Calculated properties

DFT (PBEsol) run on Nb3Co2Ga3 (P-62m) finished: elastic tensor component C13 = 149.8 GPa, elastic tensor component C33 = 226.1 GPa, elastic tensor component C44 = 102.8 GPa, highest spin magnetic moment among all atomic sites = 0.617 Bohr magnetons, VRH Poisson's ratio = 0.312, aggregate compressional wave velocity VP = 5.693 km s⁻¹
DFT (PBEsol) run on NaRhSSe (R3m) finished: elastic tensor component C13 = 40.17 GPa, elastic tensor component C33 = 78.92 GPa, elastic tensor component C44 = 14.79 GPa, VRH Poisson's ratio = 0.326, aggregate compressional wave velocity VP = 4.355 km s⁻¹, speed of sound (shear waves, polycrystal) = 2.212 km s⁻¹
HISS run on Pb3ZnS4 (P4/mmm) finished: elastic tensor component C13 = 17.86 GPa, elastic tensor component C33 = 98.84 GPa, elastic tensor component C44 = 13.77 GPa, VRH Poisson's ratio = 0.282, aggregate compressional wave velocity VP = 3.520 km s⁻¹, speed of sound (shear waves, polycrystal) = 1.938 km s⁻¹
HSE06 hybrid DFT run on Ag₂PbSnCl₆ (R3, #146) finished: elastic tensor component C13 = 9.92 GPa, elastic tensor component C33 = 16.26 GPa, elastic tensor component C44 = 3.43 GPa, VRH Poisson's ratio = 0.406, aggregate compressional wave velocity VP = 2.096 km s⁻¹, speed of sound (shear waves, polycrystal) = 0.835 km s⁻¹
DFT (PBEsol) run on CsMgH₂F (P4/mmm, #123) finished: elastic tensor component C13 = 30.00 GPa, elastic tensor component C33 = 92.82 GPa, elastic tensor component C44 = 45.06 GPa, VRH Poisson's ratio = 0.197, aggregate compressional wave velocity VP = 4.702 km s⁻¹, speed of sound (shear waves, polycrystal) = 2.890 km s⁻¹
DFT (PBEsol) run on Ca₂Co₃Au (R-3m, #166) finished: elastic tensor component C13 = 63.80 GPa, elastic tensor component C33 = 168.5 GPa, elastic tensor component C44 = 47.72 GPa, highest spin magnetic moment among all atomic sites = 1.391 Bohr magnetons, VRH Poisson's ratio = 0.303, aggregate compressional wave velocity VP = 4.638 km s⁻¹
HSE06 hybrid DFT run on SnSbAsO₆ (P312, #149) finished: elastic tensor component C13 = 61.62 GPa, elastic tensor component C33 = 126.1 GPa, elastic tensor component C44 = 34.22 GPa, VRH Poisson's ratio = 0.315, aggregate compressional wave velocity VP = 5.670 km s⁻¹, speed of sound (shear waves, polycrystal) = 2.949 km s⁻¹
DFT (PBEsol) run on BaSr₂Al₃Sn₃H₃ (R3, #146) finished: elastic tensor component C13 = 20.67 GPa, elastic tensor component C33 = 49.79 GPa, elastic tensor component C44 = 34.30 GPa, VRH Poisson's ratio = 0.194, aggregate compressional wave velocity VP = 4.330 km s⁻¹, speed of sound (shear waves, polycrystal) = 2.669 km s⁻¹